When an H atom (neighbours Zn at 1.70 Å (which has 3 O), In at 1.91 Å (5 O); nearest O at 2.71 and 2.74 Å) at an O vacancy holding one H (charge -1; as H on metal; the missing O was bonded to 1 In, 1 Ga and 1 Zn; nearest metals Zn at 2.0 Å, In at 2.1 Å, Ga at 2.2 Å, Ga at 2.6 Å and Ga at 2.9 Å) in amorphous InGaZnO4 (a-InGaZnO4) is calculated with HSE06 on r2SCAN geometries (remark: such values missed their lab check, which had only other elements; a learned potential made the glass; it may ionize in a larger cell; metals trap two of the electrons, and in HSE06 such forms are almost never as stable as charge +1), the ²H quadrupole coupling constant C_Q is 0.068 MHz and the asymmetry η_Q of the quadrupole coupling tensor is 0.19.